DFT results

Task: estimate the B2GP-PLYP-D3(BJ)//ωB97X-D3(BJ) result for the gas-phase dissociative ionization e⁻ + TeMe(NiPr2) → Te(NiPr2)⁺ + CH3 + 2 e⁻ (remark: not checked against measurements; a ground state's spin is unsure).
Answer: 0 K thermochemical threshold energy 8.99 eV

Task: estimate the HSE06 ΔSCF result for a Si atom (bonded to 1 N at 1.63 Å, 1 H at 1.83 Å and 2 Si at 2.41 to 2.48 Å; bonded to the added H; 0.6 Å into the Si from the interface) at interstitial H (charge +1; 2.2 Å into the Si from the interface) in a stack of Si3N4/Si(001) interface (remark: atoms' shifts narrowly missed their lab check; one small model of the interface; the frozen core made Si's shifts 12% too large in test molecules).
Answer: binding-energy shift of the Si 2p photoemission line from its mean position in the defect-free Si interior 1.47 eV

Task: estimate the RPBE ΔSCF on r2SCAN+rVV10 geometries result for a C atom (bonded to 3 H and N; one of 8 alike) of intact adsorbed Hf(NMe2)4 on Ru(0001), with a quarter layer of O in hcp hollows (2×2) (coverage 0.99 per nm²) (remark: not checked against measurements).
Answer: core-level C 1s binding-energy shift (relative to C bonded to 3 H and N in gaseous Hf(NMe2)4, a mean over 8 such atoms, after adding the adsorbate-free surface's work function) -0.83 eV

Q: What does harmonic transition-state theory on r2SCAN+rVV10//rev-vdW-DF2 give for CHCHCCH(a) → C2H2(a) + CHC(a) on the iridium (100) surface (remark: the same calculation in rev-vdW-DF2 missed its lab check on barriers)?
A: The base-10 logarithm of the forward reaction rate constant in s⁻¹ at 200 °C is 0.8, the base-10 logarithm of the forward reaction rate constant in s⁻¹ at 300 °C is 3.0, the base-10 logarithm of the forward reaction rate constant in s⁻¹ at 400 °C is 4.5 and the log10(k_rev/s⁻¹) at 300 °C, per site at unit coverages is -1.0.

Task: estimate the r2SCAN on HSE06 geometries result for a defect pair of Nb replacing Zr and F replacing O in monoclinic zirconium dioxide (charge 0, spin 1, on the O site with 3 Zr at a mean 2.09 Å, about C1 symmetry, nucleus: O with 3 Zr at 2.13 to 2.23 Å and 1 Nb at 2.20 Å, 2.2 Å from the atom with the most spin).
Answer: eQV_zz/h at the ¹⁷O nucleus -0.66 MHz and net spin within the atom's Voronoi cell 0.065 electrons

Q: What does PBEsol ΔSCF on r2SCAN+rVV10 geometries give for an S atom (bonded to H and C, and to Si of the surface) of intact adsorbed EtSH on bare Si0.5Ge0.5(100) in the p(2×2) buckled-dimer reconstruction (adsorbed at an areal density of 0.82/nm²) (remark: its lab check passed, but had no case like this; one random arrangement of the alloy)?
A: The S 2p3/2 core-level binding energy (CLBE, from the surface's pre-adsorption vacuum level, aligned to one measured peak) is 168.96 eV.

Q: What does HSE06 ΔSCF on r2SCAN geometries give for interstitial H in zinc-blende ZnSe (F-43m) (charge -1, atom: Zn with 1 H at 1.75 Å, 4 Se at 2.46 to 2.90 Å and 1 Zn at 2.95 Å, 1.8 Å from the defect) (remark: such values missed their lab check, which had only other elements)?
A: The Zn 2p XPS chemical shift relative to the defect-free host is -0.76 eV.

Q: What does DFT-r2SCAN give for an O atom (bonded to 2 Ga and 1 Zn; 3.51 Å from the defect) at an O vacancy (charge +2; the missing O was bonded to 1 In, 1 Ga and 1 Zn; nearest metals Zn at 1.7 Å, Ga at 1.9 Å, In at 2.3 Å, Ga at 3.5 Å and Ga at 3.8 Å) in amorphous mixed oxide of indium, gallium and zinc in the atomic proportions 2:3:1 (remark: not checked against measurements; a learned potential made the glass; without the cell's charged background, about 0.2 eV higher per unit of positive charge; with the core hole its sign may differ)?
A: The ΔEB(O 1s, initial state) with respect to the pristine-film O average is 0.04 eV and the initial-state O 1s core-level shift (CLS) from the same atom's binding energy in the pristine structure is 0.56 eV.

Q: What does DD-PBE0 on r2SCAN geometries give for Ni interstitial in hydrogenated amorphous silicon (a-Si:H, 10 at.% H) (lowest-energy site per supercell, averaged over supercells) (remark: not checked against measurements; a learned potential made the glass; an electronic state is unsure)?
A: The (0/−) thermodynamic transition level above the valence band edge is 1.27 eV.

Task: estimate the DFT-HSE06 result for a two-Si-coordinated N dangling bond with extra F near the interface of Si3N4 and the polar faces of Al0.25Ga0.75N (4.6 Å deep in a-Si3N4 on N-face Al0.25Ga0.75N (000-1), interface 2) (remark: one site in one model; the passivant doesn't stay bonded at the defect; the defect moves or rebonds away from this site).
Answer: net spin magnetic moment in charge state -1 1 Bohr magnetons, shortest interatomic distance from the F atom to a bonded neighbour, Si, charge state -1 1.730 angstrom, IAO charge of the F atom, charge state -1 -0.54 e and Hirshfeld spin on the main spin-bearing atom, N, q = -1 0.69 Bohr magnetons

Q: What does HSE06 + transition-state theory with r2SCAN prefactors give for an O vacancy holding one H in amorphous In-Ga-Zn oxide (In:Ga:Zn = 5:1:6) (mean over sites) (remark: a learned potential made the glass; not checked against measurements; in r2SCAN it would probably ionise first at some sites)?
A: The log10(rate/s⁻¹) at T = 100 °C, hydroxyl formation from H bound to metal, lowest-barrier hop, defect charge +1 is -0.9.

Q: What does DFT-r2SCAN give for an In atom (with a share of the trapped electrons; neighbours O at 2.00, 2.17, 2.30 and 2.65 Å; nearest metal In at 2.88 Å; 4.3 Å from the defect) at interstitial H (charge -1; as a hydroxyl; nearest metals In at 2.7 Å, In at 2.8 Å, In at 2.8 Å, In at 3.0 Å and In at 3.0 Å) in amorphous mixed oxide of indium, gallium and zinc in the atomic proportions 10:1:1 (remark: such values missed their lab check, which had only other elements; a learned potential made the glass; metals trap two of the electrons, and in HSE06 such forms are almost never as stable as charge +1; includes a lasting rearrangement of the glass; the sign means little, as η is near 1)?
A: The C_Q(¹¹⁵In) is -331 MHz and the electric field gradient asymmetry parameter is 0.91.

Task: estimate the LAK on r2SCAN geometries result for an O atom (bonded to 2 Ga and 1 Zn at 1.83 to 1.94 Å) in amorphous gallium-zinc oxide (5:1 Ga:Zn) (quenched sample no. 3, free of defects) (remark: such values missed their lab check; a learned potential made the glass).
Answer: C_Q(¹⁷O) 5.31 MHz

Q: What does RPBE//r2SCAN+rVV10 give for the reaction Ti* + 4 F* + 3 SiI4(g) → Ti vacancy + TiFI3(g) + 3 SiFI3(g) at a top Ti atom (originally bonded to 4 O and 2 F) on fluorinated anatase TiO2(101) (10.3 F nm⁻²) (surface area of 1.16 nm² per cell) (remark: r2SCAN+rVV10 missed its lab check on which materials etch)?
A: The total reaction energy per atom removed is 0.72 eV.

Task: estimate the HSE06 on r2SCAN geometries result for an In atom (bonded to 6 O; 3.82 Å from the defect) at an O vacancy holding one H (charge +1; as H on metal; the missing O was bonded to 3 In; nearest metals In at 2.1 Å, In at 2.3 Å, In at 2.4 Å, Zn at 3.1 Å and In at 3.8 Å) in amorphous indium-zinc oxide (5:1 In:Zn) (remark: such values missed their lab check, which had only other elements; a learned potential made the glass).
Answer: C_Q(¹¹⁵In) 124 MHz

Task: estimate the r2SCAN-D4//ωB97X-D3(BJ) result for the gas-phase reaction TaI5 + CH3SH → Ta(CH3S)I4 + HI (remark: the same calculation in ωB97M-V missed its lab check on activation energies).
Answer: enthalpy of activation at 298 K (singlet pathway, from separated reactants) 11.6 kJ/mol